formula  symmetry  theory  result
Ba2Zn3In5  P-4m2  r2SCAN  formation energy -0.41 eV per atom
Tl4SiS4  Cc, no. 9  r2SCAN with spin–orbit coupling  spin-splitting energy ΔE (VB) 10 meV; k-linear spin-splitting coefficient of the valence band 0.11 eV Å; conduction-band spin splitting Δc 77 meV